Computed values

| Compound | Space group | System | Functional | Remark | Workfunction [eV] | experimental value |
|---|---|---|---|---|---|---|
| VB3 | C2/m | (001) surface, 16.5 Å film | LDA | - | 4.66 | - |
| HfTi4C2N3 | I4mm | (110) surface, 8.6 Å film | HSE06 | - | 2.92 | - |
| Ca2PdAu | - | (110) film, about 10 Å thick, with Mg for the outermost Ca | HSE06 | doubtful | 3.63 | - |
| In2Ti3Se6(010) surface | C2/m, no. 12 | 10.6 Å film | r2SCAN | - | 4.36 | - |
| Co5Ir(010) surface | Cm, no. 8 | 7.6 Å film | PBEsol | - | 4.64 | - |
| In2IrBa(001) surface | Cmcm, no. 63 | 4.0 Å film | r²SCAN+SOC | - | 3.41 | - |
| Al2CuNi(110) surface | Fm-3m, no. 225 | 10.3 Å film | LDA | - | 4.88 | - |
| InNi2Mg | - | (10-10) surface slab, about 11 Å thick (on the ordered crystal's own axes), with Al for the outermost In | HSE06 | - | 4.30 | - |
| Sn2InPd2RhY3(010) surface | Amm2, no. 38 | 6.6 Å film | r2SCAN | - | 3.43 | - |
| Pd(0001) surface | R-3m, no. 166 | 20.4 Å film | HSE06 | - | 5.35 | Pd (fcc, Fm-3m): work function 4.97 eV (photoelectric) |
| TaCs2Br2I4(110) surface | C2/m, no. 12 | 6.4 Å film | HSE06 | - | 3.83 | - |
| FeCr4Nb5(110) surface | P4/mmm, no. 123 | 6.5 Å film | r²SCAN+rVV10 | - | 4.58 | - |